At the r2SCAN+SOC level, Sc incorporated on the Y sublattice in AlPt3Y2Si4 (space group P-4m2, No. 115) (1 in 8) shows a density of states within about 0.4 eV of the Fermi energy of 0.266 states/eV per atom.
At the vdW-DF-cx level, Ir incorporated on the Pt sublattice (4-fold site) in Pt3FeY2Ge4 (space group P-4m2, No. 115) (1 in 12) shows a density of states within about 0.4 eV of the Fermi energy of 0.529 states/eV per atom.
According to r2SCAN+rVV10, neutral antisite Pt on the Co sublattice in NiPtCo2 (space group I4/mmm, No. 139) (36-atom cell) has a density of states within about 0.4 eV of the Fermi energy of 0.800 states/eV per atom, a spin polarization P close to the Fermi level of -64.32 %, a total spin moment per cell of 44.07 μ_B and a highest spin moment of any atom of 2.094 μ_B.
According to LDA, Sc2ZnGa (space group P4/mmm) has a density of states within about 0.4 eV of the Fermi energy of 0.682 states/eV per atom.
According to optPBE-vdW, Mo substituting for Nb in NbCuIn2 (space group P4/mmm) (1 in 8) has a density of states within about 0.4 eV of the Fermi energy of 0.435 states/eV per atom.
According to HSE06, Nb10Ge7 (space group P-31m, No. 162) has a density of states within about 0.4 eV of the Fermi energy of 0.413 states/eV per atom.
According to r²SCAN, a neutral Co vacancy (next to 4 Co, 4 Ru and 4 W) in Co3Ru3WTi (space group P4mm, No. 99) (32-atom cell) has a density of states within about 0.4 eV of the Fermi energy of 1.062 states/eV per atom.
According to r²SCAN, a neutral Sn-on-Si antisite (3-fold site) in GeSi2C2Sn (space group P63mc) (36-atom cell) has a density of states within about 0.4 eV of the Fermi energy of 0.121 states/eV per atom.
According to GGA-PBEsol, Pt incorporated on the Ir sublattice in Ir3Sr5O12 (space group P-62m, No. 189) (1 in 6) has a density of states within about 0.4 eV of the Fermi energy of 0.493 states/eV per atom.
At the HISS level, InIrO4 (space group P2_1/c, No. 14) shows a density of states within about 0.4 eV of the Fermi energy of 0.006 states/eV per atom.
According to GGA-PBEsol, Al incorporated on the Sn sublattice in SnIr (space group P-3m1, No. 164) (1 in 18) has a density of states within about 0.4 eV of the Fermi energy of 0.438 states/eV per atom.
According to vdW-DF-C09, a neutral Cu vacancy (next to 4 Al, 3 Cu and 4 Ir) in Al3Cu3Ir2 (space group P3m1, No. 156) (32-atom cell) has a density of states within about 0.4 eV of the Fermi energy of 0.377 states/eV per atom.
At the optB86b-vdW level, NbZr3Hf3N8 (space group R-3m, No. 166) shows a density of states within about 0.4 eV of the Fermi energy of 0.311 states/eV per atom.
According to GGA-PBEsol, Sb incorporated on the Ge sublattice in Sc2GeTe (space group P6_3/mmc, No. 194) (1 in 8) has a density of states within about 0.4 eV of the Fermi energy of 0.318 states/eV per atom.
According to GGA-PBEsol, Ba incorporated on the Sr sublattice (15-fold site) in Al2Cu4Sr3 (space group C2/m, No. 12) (1 in 9) has a density of states within about 0.4 eV of the Fermi energy of 0.519 states/eV per atom.
At the r²SCAN level, Mn incorporated on the Co sublattice (5-fold site) in Co3RhLa2As4 (space group C222, No. 21) (1 in 9) shows a density of states within about 0.4 eV of the Fermi energy of 0.558 states/eV per atom, a spin polarization P close to the Fermi level of -4.26 %, a total spin moment per cell of 7.208 μ_B and a highest spin moment of any atom of 3.603 μ_B.
At the HSEsol level, Ta3Nb2CrC6 (space group P3m1) shows a density of states within about 0.4 eV of the Fermi energy of 0.244 states/eV per atom, a spin polarization P close to the Fermi level of -10.02 % and a highest spin moment of any atom of 2.429 μ_B.
According to rVV10, MnTiTe4 (space group P-3m1, No. 164) has a density of states within about 0.4 eV of the Fermi energy of 0.659 states/eV per atom, a spin polarization P close to the Fermi level of -10.53 % and a highest spin moment of any atom of 2.997 μ_B.
According to AM05, a neutral Ta vacancy (site 5 of 7) in Mo3Ta13 (space group Amm2, No. 38) (32-atom cell) has a density of states within about 0.4 eV of the Fermi energy of 1.098 states/eV per atom.
According to HSE06, Fe incorporated on the In sublattice in L12 InPt3 (1 in 8) has a density of states within about 0.4 eV of the Fermi energy of 0.432 states/eV per atom, a spin polarization P close to the Fermi level of -15.68 % and a highest spin moment of any atom of 3.875 μ_B.
At the GGA-PBEsol level, a neutral Ca-on-Au antisite in CaAuBi (space group R-3m) (24-atom cell) shows a density of states within about 0.4 eV of the Fermi energy of 0.267 states/eV per atom.
According to HSE06, In incorporated on the Al sublattice (3-fold site) in Al5Ba3 (space group P6_3/mmc, No. 194) (1 in 20) has a density of states within about 0.4 eV of the Fermi energy of 0.354 states/eV per atom.
According to r²SCAN, ordered MgCo2As1.5P0.5 (space group Amm2, No. 38) has a density of states within about 0.4 eV of the Fermi energy of 0.399 states/eV per atom, a spin polarization P close to the Fermi level of 14.85 % and a highest spin moment of any atom of 0.703 μ_B.
According to r²SCAN, a neutral C vacancy in TaZr3C2N2 (space group R-3m, No. 166) (32-atom cell) has a density of states within about 0.4 eV of the Fermi energy of 0.292 states/eV per atom.